{"compound": "zinc blende indium monophosphide", "system": "phosphorus monovacancy, spin magnetic moments of 1 and 0 μB in charge states 0 and -1, respectively", "method": "r2SCAN", "remark": "one charge is never the lowest (negative U); such barriers missed their lab check, and real ones can be far lower", "classical barrier to electron trapping by the defect in charge state 0, from configuration-coordinate curves [eV]": 0.00, "ΔEb for e⁻ capture (Marcus), initial charge state 0 [eV]": 0.00, "non-radiative hole-capture barrier by Marcus theory, starting from charge state -1 [eV]": 0.09}
{"compound": "non-crystalline In-Ga oxide of metal composition In:Ga = 2:1", "system": "Ga atom (bonded to 4 O at 1.81 to 1.92 Å), no defects, quench #1", "method": "r2SCAN", "remark": "such values missed their lab check; a learned potential made the glass", "⁷¹Ga quadrupolar coupling constant C_Q [MHz]": -24.0, "EFG asymmetry parameter η": 0.78}
{"compound": "amorphous SiO2 with 4.1×10¹⁴ OH/cm²", "system": "reaction PH2(tBu) → C4H10P* + H* (by P-H scission, with the H going to the surface's O, opening one of the surface's Si-O bonds; PH2(tBu) = (tert-butyl)phosphine), slab cell with a surface area of 1.45 nm²", "method": "optB88-vdW//r2SCAN+rVV10", "remark": "not checked against measurements; one patch of a glass that a learned potential made; the slab has a lower form", "energy of the adsorbed products relative to the separated reactants [eV]": 0.35}
{"compound": "zinc blende Ge0.5Si0.5", "space_group": "F-43m, #216", "system": "indium atom occupying a silicon lattice site, modeled as ordered, q = -1 defects at 1E20/cm³, 300 K, single-mode relaxation-time approximation, no phonon scattering by electrons or holes", "method": "r2SCAN + T-matrix and Boltzmann transport", "remark": "this method missed its lab check on dopants that give free carriers; the real, disordered material conducts heat much less well", "50% accumulation frequency of the lattice thermal conductivity [THz]": 1.4, "phonon mean free path at 50% cumulative thermal conductivity [nm]": 490}
{"compound": "amorphous HfO2 with 6.7×10¹⁴ OH/cm²", "system": "reaction [C2H5O]* + Hf(OtBu)4 → OtBu* + [C2H5O]Hf(OtBu)3 (Hf(OtBu)4 = tetrakis(tert-butoxo)hafnium) at a full inhibitor layer of ethanol (bound by EtOH + OH* → C2H5O* + H2O; 5.9 per nm²), slab cell with a surface area of 1.19 nm²", "method": "rev-vdW-DF2//r2SCAN+rVV10", "remark": "not checked against measurements; in the adsorbed product the ligand only bridges to the surface; one patch of a glass that a learned potential made", "energy of the adsorbed products relative to the separated reactants [eV]": 1.80}
{"compound": "amorphous In-Ga oxide (In:Ga = 3:1)", "system": "Ga atom (bonded to 4 O at 1.84 to 1.93 Å), defect-free, quenched sample 4", "method": "HSE06 on r2SCAN geometries", "remark": "such values missed their lab check; a learned potential made the glass; the sign means little, as η is near 1", "⁷¹Ga quadrupolar coupling constant C_Q [MHz]": -13.8}
{"compound": "reaction of [GeF(OH)4]⁻ with HF in water to give [GeF2(OH)3]⁻ and H2O", "method": "PBE0-D3(BJ)/SMD//B3LYP-D4 with 12 explicit outer waters", "remark": "not checked against measurements, and ωB97M-V/SMD's mean absolute error on binding constants is 1.8 log units", "logarithm of the equilibrium constant (log_10 K) at 25 °C": 4.7}
{"compound": "rhombohedral lanthanum aluminum oxide", "space_group": "R-3c, #167", "system": "chlorine atom occupying an oxygen lattice site", "method": "r2SCAN with HSE06 band edges", "remark": "a further charge may be stable; this method missed its lab check", "q_max (stable charge states) [e]": 1, "lowest thermodynamically stable charge state [e]": 0.00}
{"compound": "amorphous indium gallium zinc oxide with an atomic ratio of In:Ga:Zn = 3:2:1", "system": "O atom (bonded to 2 In and 1 Ga; 2.70 Å from the defect) at an O vacancy (charge 0; the missing O was bonded to 2 In and 1 Ga; nearest metals In at 1.8 Å, In at 2.3 Å, Ga at 2.6 Å, Ga at 3.0 Å and Ga at 3.3 Å)", "method": "r2SCAN", "remark": "not checked against measurements; a learned potential made the glass; it may ionize in a larger cell; with the core hole its sign may differ", "initial-state ΔBE(O 1s) vs. the O mean in the defect-free film [eV]": 0.33, "initial-state oxygen 1s core-electron binding energy minus that of the same atom without the defect [eV]": 0.23}
{"compound": "bare NiAl(110)", "system": "Cl atom (bonded to B, and to Al of the surface; one of 2 alike) of intact adsorbed BCl3, coverage 1.08 per nm²", "method": "r2SCAN+rVV10", "Cl–B bond length [angstrom]": 1.99, "r(Cl_ads–Al_surf) [angstrom]": 2.38, "height above the topmost non-hydrogen atom of the adsorbate-free surface [angstrom]": 2.5}
{"compound": "an extra K atom in amorphous MgAl2O4", "system": "charge +1, mean over cells", "method": "RPA on r2SCAN's orbitals", "remark": "not checked against measurements; a learned potential made the glass; a lower path may be missing; from 1 of 2 cells", "Em − Em(r2SCAN) for migration 10 Å from the lowest site [eV]": -0.02}
{"compound": "O dangling bond (backed by one Si) near the interface of amorphous SiO2 on monolayer MoS2", "system": "z = 1.5 Å into amorphous SiO2, with z = 0 at interface 1", "method": "HSE06+D3(BJ)", "remark": "one site in one model; shallow levels aren't counted; a metastable neutral radical may be missing", "stable net charge for a Fermi energy anywhere between the band edges of the MoS2 monolayer [e]": -1}
{"compound": "Sr + Sr system (two neutral atoms in free space)", "system": "head-on approach along the lowest potential curve found, at the stated c.m. energy", "method": "scalar-relativistic LDA", "remark": "not checked against measurements", "r_min at 1000 eV [angstrom]": 0.635, "r_min at 3000 eV [angstrom]": 0.4547}
{"compound": "interstitial O in amorphous In-Ga-O with an In/Ga atomic ratio of 1/1", "system": "at a site where it rests at charge 0 as a peroxide ion, with O bonded to In at 2.17 Å, In at 2.19 Å, and O bonded to Ga at 1.96 Å, Ga at 2.20 Å, In at 2.29 Å, Fermi level at the conduction band minimum, against ½O2", "method": "r2SCAN", "remark": "a learned potential made the glass; not checked against measurements, and a related check on crystals missed; a single hole may be bound too weakly; one site in one model", "energy required to form the defect in charge state -1 [eV]": 0.36}
{"compound": "selenium-doped InAs (F-43m) with a dopant concentration of 6.6×10²⁰ atoms/cm³ (3.7% of the arsenic replaced)", "system": "ordered neutral dopants, r2SCAN+rVV10 lattice parameters of the pristine host, spin-orbit coupling neglected", "method": "HSE06 on r2SCAN geometries", "remark": "not checked against measurements", "rigid-band Fermi level above the CBM of the pristine host at the same electron density [eV]": 1.391, "DOS at the Fermi level in the rigid-band approximation (undoped host, same electron density) [per eV per cm³]": 3.3e+21}
{"compound": "CCHCHCHCC adsorbed on the Rh (111) facet", "method": "optB88-vdW//rev-vdW-DF2", "remark": "the same calculation in rev-vdW-DF2 missed its lab check", "formation energy relative to CH4(g) and H2(g) [eV]": 6.39}